Computed values

Formula & Space group & Case & Theory & Result \\
\hline
Al10MoW & P312 & substitutional Zn impurity at the Al site (site 2 of 5), 1 in 30 & DFT (PBE) & density of states within about 0.4 eV of the Fermi level 0.206 states/eV per atom \\
NiSi & Pmmn & (100) face, 8.8 Å film & r2SCAN+rVV10 & density of states within about 0.2 eV of the Fermi level 0.360 states/eV per atom \\